Simulation summary

Formula; Space group; Functional; Remark; Enthalpy of formation [eV per atom]
CsSn₂AsBr₂; P6̄m2, No. 187; PBEsol; -; -0.77
Mo4MnFeB4; P4/m; PBE; -; -0.47
Li₄AgF₅; R3̄m, No. 166; r2SCAN; doubtful: it includes the strain energy of another functional's geometry; -2.79
CaMn₃V₄O₁₂; Cm, No. 8; PBE+U; -; -2.46
LaYCO; R3m, No. 160; MACE-MPA-0 (machine-learned potential); -; -1.69
ordered Rb₀.₅K₀.₅CoO₂; P1̄, No. 2; PBE+U; -; -1.50
Ta₃VSe₁₀; Cm, No. 8; RPBE; doubtful: it includes the strain energy of another functional's geometry; -0.26
HfOS; P213; PBE; -; -2.57